We ran RPBE+D3 on GaAlNP (space group Pmc2₁) ((001)-plane biaxial strain: -0.75%) and found that its strain energy per atom is 1.443 meV atom⁻¹ and its mean in-plane stress (negative in compression) is -1.969 GPa.
We ran Tersoff (force field) on gallium arsenide (GaAs) (+4.5% shear deformation between [110] and [001]) and found that its strain energy per atom is 5.592 meV atom⁻¹ and its shear stress component is 1.762 GPa.
We ran PBEsol on Ba₂ZrTiO₆ (space group P4/mmm) (+1.6% strain along the [110] axis, no transverse cell relaxation) and found that its strain energy per atom is 2.956 meV atom⁻¹ and its longitudinal stress in uniaxial tension (+) or compression (−) is 4.673 GPa.
When CrMoN2 (space group P-3m1) (+3% biaxial strain in the (0001) plane) is calculated with PET-MAD-S 1.6 (machine-learned potential), the strain energy per atom is 22.85 meV atom⁻¹ and the mean in-plane stress (negative in compression) is 12.88 GPa.
We ran PET-MAD-S 1.6+D3(BJ) (machine-learned potential) on Li₄AsH (space group I4₁/a) (-0.75% axial strain in the [001] direction) and found that its strain energy per atom is 0.188 meV atom⁻¹ and its longitudinal stress in uniaxial tension (+) or compression (−) is -0.526 GPa.
We ran PET-MAD-S 1.6 (machine-learned potential) on SrZn₂N₂ (space group P2/m) (+1.6% axial strain in the [100] direction) and found that its strain energy per atom is 1.250 meV atom⁻¹ and its longitudinal stress in uniaxial tension (+) or compression (−) is 1.687 GPa.
We ran vdW-DF-cx on h-BN (space group P63/mmc) (-2.4% biaxial strain in the (0001) plane) and found that its strain energy per atom is 38.53 meV atom⁻¹ and its mean in-plane stress (negative in compression) is -31.19 GPa.
When silica (SiO₂) (space group Fd-3m) (+2.4% axial strain in the [111] direction) is calculated with PET-OMAD-S+D3(BJ) (machine-learned potential), the strain energy per atom is 6.011 meV atom⁻¹ and the longitudinal stress in uniaxial tension (+) or compression (−) is 4.749 GPa.
When BaMg₂P₂ (space group P-3m1) ((0001)-plane biaxial strain: +2.25%) is calculated with PET-OMat-S+D3(BJ) (machine-learned potential), the strain energy per atom is 8.591 meV atom⁻¹ and the mean in-plane stress (negative in compression) is 2.390 GPa.
When ordered W₀.₅Mo₀.₅Te₂ (space group Cm) (+1.6% strain along the [010] axis, no transverse cell relaxation) is calculated with rev-vdW-DF2, the strain energy per atom is 2.418 meV atom⁻¹ and the longitudinal stress in uniaxial tension (+) or compression (−) is 1.920 GPa.
When Hf2ZrS6 (space group C2/m) (+1% biaxial strain in the (001) plane) is calculated with PET-OMAD-S+D3(BJ) (machine-learned potential), the strain energy per atom is 1.879 meV atom⁻¹ and the mean in-plane stress (negative in compression) is 1.510 GPa.
When TiNi₂AuZn₂ (space group P4mm) ((100)-plane biaxial strain: -2.4%) is calculated with PET-OMAD-S (machine-learned potential), the strain energy per atom is -0.523 meV atom⁻¹ and the mean in-plane stress (negative in compression) is 0.049 GPa.
When ordered CdTe₀.₅Se₀.₅ (space group P-4m2) ((001)-plane biaxial strain: -1.5%) is calculated with CHGNet 0.3.0 (machine-learned potential), the strain energy per atom is 0.624 meV atom⁻¹ and the mean in-plane stress (negative in compression) is -0.204 GPa.
We ran PBE+D3(BJ) on SnSSe (space group Cm) (-0.8% biaxial strain in the (001) plane) and found that its strain energy per atom is 1.290 meV atom⁻¹ and its mean in-plane stress (negative in compression) is -1.064 GPa.
We ran PET-OMAD-S (machine-learned potential) on In5GaBi6 (space group P-4m2) (-1.5% biaxial strain in the (100) plane) and found that its strain energy per atom is 1.468 meV atom⁻¹ and its mean in-plane stress (negative in compression) is -0.532 GPa.
When ZrTa₃WC₅ (space group Cm) (+1.5% (010) biaxial strain, out-of-plane dimension fixed) is calculated with MACE-MPA-0 (machine-learned potential), the strain energy per atom is 13.09 meV atom⁻¹ and the mean in-plane stress (negative in compression) is 11.86 GPa.